Task: estimate the PET-OMat-S (machine-learned potential) result for intermetallic Ti4Pd4Au3 (I4/mmm, no. 139).
Answer: formation energy -0.59 eV/atom

Q: What does HISS give for a Cd substitutional on Bi (Cd_Bi) in Zn2BiVO6 (zinc bismuth vanadium oxide) (P-1, no. 2) (1 out of 4)?
A: The computed gap between filled and empty levels is 3.029 eV, the net spin moment of the cell is 1 μB and the largest spin moment on one atom is 0.853 μB.

Q: What does DFT (PBEsol) give for a Ti substitutional on vanadium (Ti_V) in magnesium orthovanadate (Mg3V2O8) (R-3m, no. 166) (1 out of 4)?
A: The substitution energy is 0.94 eV.

Q: What does DFT-LDA give for a (11-20)-oriented surface of Cl1 O3 Tl1 (R3m, no. 160) (11.9 Å thin film)?
A: The ionization potential is 6.88 eV.

Task: estimate the r²SCAN+rVV10 result for Sn3ReSe8 (tin rhenium selenide) (Cm, no. 8).
Answer: density of states within about 0.4 eV of the Fermi level 0.309 states/eV per atom

Q: What does r2SCAN meta-GGA give for intermetallic ScTa3Ru4 (P4/mmm, no. 123)?
A: The density of states within about 0.4 eV of the Fermi level is 0.889 states/eV per atom.

Q: What does DFT (PBEsol) give for the neutral Ga vacancy (VGa) (site 4 of 6) in As1 Ga6 P3 Sb2 (P3m1, no. 156) (calculated in a cell of 36 atoms)?
A: The largest spin moment on one atom is 0.099 μB.

Q: What does MACE-MPA-0+D3(BJ) (machine-learned potential) give for Ba2Zr3O8 (barium zirconium oxide) (C2/m, no. 12)?
A: The shear modulus (Hill average) is 36.17 GPa, the Young's modulus (Hill average) is 96.99 GPa, the Poisson's ratio (Hill average) is 0.341, the longitudinal speed of sound in a polycrystal is 5.412 km/s, the transverse speed of sound in a polycrystal is 2.660 km/s and the elastic Debye temperature is 346.6 K.

Task: estimate the PBEsol+DMFT result for the neutral O vacancy (VO) (site 1 of 3) in nickel diselenite (NiSe2O5) (C2/c, no. 15) (calculated in a cell of 32 atoms).
Answer: largest lasting moment of a d shell in the paramagnet 1.891 μB and largest instantaneous moment of a d shell 1.923 μB

Q: What does r2SCAN meta-GGA give for a neutral B interstitial defect (B_i) in intermetallic V2Pt3 (I4/mmm, no. 139) (25-atom cell, Pt-rich growth conditions)?
A: The formation energy is 1.02 eV.

Q: What does HISS give for Y substituting for U in UIr2 (Fd-3m) (1 in 8) (remark: doubtful)?
A: The net spin moment of the cell is 16.7 μB.

Task: estimate the DFT (PBEsol) result for intermetallic La2Pt2In (P4/mbm, no. 127).
Answer: reflectance at 589 nm 51.22 %, refractive index at 589 nm 2.611, extinction coefficient at 589 nm 2.893, refractive index at 193 nm 1.286 and extinction coefficient at 193 nm 2.230

Task: estimate the r2SCAN meta-GGA result for Ga4 Hg1 Sb4 Se1 (Cm, no. 8).
Answer: lattice constant a 7.520 Å, lattice constant b 4.343 Å and lattice constant c 17.90 Å

Q: What does PET-OMat-S (machine-learned potential) give for intermetallic Y2CuAl3 (P3m1, no. 156)?
A: The shear modulus (Hill average) is 52.00 GPa, the Young's modulus (Hill average) is 126.3 GPa, the elastic constant C11 is 153.7 GPa, the elastic constant C12 is 50.25 GPa, the elastic constant C13 is 44.83 GPa and the elastic constant C33 is 96.02 GPa.

Task: estimate the DFT-LDA result for an Ir substitutional on As (IrAs) in As1 Cu3 S4 (I-42m, no. 121) (1 out of 4) (remark: doubtful: it includes the strain energy of another functional's geometry).
Answer: substitution energy 0.29 eV

Q: What does DFT (PBEsol) give for a neutral Pt-on-Si antisite in YPtSi (Pnma) (24-atom cell, from the pure elements)?
A: The formation energy is 0.57 eV.

Q: What does DFT (PBEsol) give for a (1 1 0)-oriented surface of intermetallic Mn2CoZn (F-43m, no. 216) (4.0 Å thin film)?
A: The mean distance to the nearest neighbour is 2.482 Å, the distance between the film's outermost nuclei is 2.943 Å and the shortest distance between two atoms is 2.432 Å.

Task: estimate the r²SCAN+D3(BJ) result for ordered HfSe1.75Te0.25 (P3m1, no. 156).
Answer: lattice constant a 3.766 Å and lattice constant c 25.15 Å

Q: What does DFT (PBEsol) give for a Fe substitutional on Ti (FeTi) (site 2 of 2) in Ni3Ti-type TiPd3 (1 out of 12)?
A: The density of states within about 0.4 eV of the Fermi level is 0.392 states/eV per atom, the spin polarisation near the Fermi level is -22.50 %, the net spin moment of the cell is 4.603 μB and the largest spin moment on one atom is 3.425 μB.

Task: estimate the DFT-LDA result for Al1 In4 P4 Sb1 (Imm2, no. 44) (remark: doubtful: it includes the strain energy of another functional's geometry).
Answer: formation energy -0.23 eV/atom

Task: estimate the DFT-LDA result for the (100) surface of CsCo2S2 (I4/mmm) (7.4 Å film) (remark: doubtful: it includes the strain energy of another functional's geometry).
Answer: surface energy 0.66 J/m2

In experiments on bulk In2Te3 (F-43m), the smallest direct gap is 1.14 eV (298 K).
Q: What does DFT-LDA give for a freestanding sheet of diindium tritelluride (In2Te3) (C2/m, no. 12) (1L)?
A: The computed smallest direct gap is 0.723 eV.

Task: estimate the HSE06 hybrid DFT result for Ni substituting for Ir (site 2 of 3) in CrIr5 (P4/mmm) (1 in 45).
Answer: density of states within about 0.4 eV of the Fermi level 0.667 states/eV per atom

Q: What does r2SCAN meta-GGA give for a (1 0 0)-oriented surface of sodium aurate (NaAuO2) (Cmcm, no. 63) (3.6 Å thin film)?
A: The surface energy is 0.24 J/m2.

Task: estimate the SevenNet-0+D3(BJ) (machine-learned potential) result for a (11-20)-oriented surface of LiBa2AgP2 (lithium barium silver phosphide) (P-6m2, no. 187) (4.4 Å thin film).
Answer: surface energy 0.75 J/m2

Q: What does PET-MAD-S 1.6 (machine-learned potential) give for NaPoSe2 (I41/amd)?
A: The volume is 27.0 Å³/atom.

Q: What does r²SCAN+rVV10 give for a Mg substitutional on Bi (MgBi) (site 1 of 2) in Bi2 Ge1 Mn1 S6 (R3, no. 146) (1 out of 6) (remark: not the ground state; doubtful: the moment doesn't fit the electron count, so bands are partly filled on this k-mesh)?
A: The net spin moment of the cell is 10.32 μB and the largest spin moment on one atom is 4.119 μB.

Task: estimate the DFT (PBEsol) result for neutral Al on the As site (AlAs) (site 1 of 7) in Al7 As7 In1 Sb1 (Cm, no. 8) (pure-element reservoirs, 48-atom supercell) (remark: doubtful).
Answer: formation energy 3.60 eV

Q: What does r²SCAN+rVV10 give for the neutral Al vacancy (VAl) (next to 8 Co) in intermetallic Co3NiAl4 (P4/mmm, no. 123) (calculated in a cell of 32 atoms)?
A: The density of states within about 0.4 eV of the Fermi level is 0.407 states/eV per atom, the spin polarisation near the Fermi level is 18.12 % and the largest spin moment on one atom is 0.419 μB.

Task: estimate the r2SCAN meta-GGA result for Ti3NbCo8 (Cm).
Answer: lattice constant a 8.086 Å, lattice constant b 4.669 Å and lattice constant c 8.088 Å

Q: What does DFT (PBEsol) give for a (1 0 1)-oriented surface of PrCo2B2 (praseodymium cobalt boride) (I4/mmm, no. 139) (9.9 Å thin film)?
A: The work function is 4.76 eV.

Q: What does DFT (PBEsol) give for a B substitutional on Si (BSi) in Cu2 Fe1 S4 Si1 (Pmn21, no. 31) (1 out of 4) (remark: doubtful: the moment doesn't fit the electron count, so bands are partly filled on this k-mesh)?
A: The net spin moment of the cell is 16.71 μB and the largest spin moment on one atom is 3.086 μB.